Simulation summary

rhombohedral Cu3Pd3Pt (R-3); r2SCAN+D3(BJ) (remark: doubtful: it includes the strain energy of another functional's geometry); formation energy -0.09 eV per atom
Zn2HgS3 (Cmc21); DFT (PBEsol); formation energy -0.61 eV per atom
monoclinic Pd3Se4 (C2/m); r2SCAN meta-GGA; formation energy -0.32 eV per atom
rhombohedral Al5CuNi2 (R3m); OFR2 (remark: doubtful: it includes the strain energy of another functional's geometry); formation energy -0.16 eV per atom
monoclinic CrLa2O6 (C2/c); r2SCAN meta-GGA; formation energy -3.04 eV per atom
Fe3Ni2Cu (C2); HSE06 hybrid DFT (remark: doubtful: it includes the strain energy of another functional's geometry); formation energy 0.02 eV per atom
monoclinic AuCuPd3 (C2/c); SevenNet-0 (machine-learned potential); formation energy -0.08 eV per atom
Hf4Bi3Sb5 (Fmm2); r2SCAN meta-GGA; formation energy -0.27 eV per atom
rhombohedral Co3Nb2Zn2 (R-3m); SOGGA (remark: doubtful: it includes the strain energy of another functional's geometry); formation energy -0.11 eV per atom
SrCa3Ag2Pd2 (P-4m2); SOGGA (remark: doubtful: it includes the strain energy of another functional's geometry); formation energy -0.35 eV per atom
cubic Cu2LaY (Fm-3m); DFT (PBEsol); formation energy -0.13 eV per atom
tetragonal Cu4IrNi (P4/mmm); r2SCAN meta-GGA; formation energy 0.10 eV per atom